r²SCAN + spin-orbit coupling predicts that C14H12Ag2N8S2 in Aea2 has a valence spin splitting of 16 meV, a valence spin splitting coefficient α of 0.19 eV Å and a conduction spin splitting of 0.00 meV.
r2SCAN meta-GGA predicts that Ba3Pd4In7 in C2/m has a resistivity times mean free path along worst axis of 43.5 ×10⁻¹⁶ Ω m².
r2SCAN meta-GGA predicts that ThAl2 in Fd-3m (remark: metallic, and in good metals electrons carry most of the heat) has a bulk over shear modulus of 1.47, a longitudinal sound speed of 4.72 km/s, a transverse sound speed of 2.82 km/s, a mean sound speed of 3.12 km/s, a Debye temperature of 333 K and a minimum lattice thermal conductivity of 0.74 W/(m K).
r²SCAN+rVV10 gives Y5BiTe5 in C2/m a volume of 31.6 Å³ per atom.
r2SCAN meta-GGA gives CeYCu2Si2 in P-3m1 a net magnetic moment of 0.18 μB per atom.
r2SCAN meta-GGA predicts that Ti5VMn6 in Immm has a mean Bader basin volume (Ti) of 10.5 Å³, a mean Bader basin volume (V) of 11.8 Å³ and a mean Bader basin volume (Mn) of 16.7 Å³.
HSE06 hybrid DFT gives Cs4CuP2 in R-3m a sizes of the largest moments within atomic spheres (Cu) of 0.15 μB and a sizes of the largest moments within atomic spheres (P) of 0.15 μB.
When TlI (Cmcm) is measured, the band gap is 2.79 eV. r²SCAN + spin-orbit coupling gives orthorhombic TlI a r2SCAN gap with the coupling of 1.90 eV.
HSE06 hybrid DFT predicts that C14H10N2O9Zn in C2/c has a calculated band gap of 4.37 eV.
r2SCAN meta-GGA gives Ba2UO2N2 in I4/mmm a volume of 18.1 Å³ per atom.
r2SCAN meta-GGA gives Zr3Ta2C5 in R-3m an interband ε2 (3 eV) of 11 and an interband ε2 (5 eV) of 13.
r2SCAN meta-GGA gives Ti4Ni2In5 in P2/m an elastic constant (C11) of 181 GPa, an elastic constant (C12) of 63.1 GPa, an elastic constant (C13) of 60.3 GPa, an elastic constant (C22) of 176 GPa, an elastic constant (C23) of 66.4 GPa and an elastic constant (C33) of 189 GPa.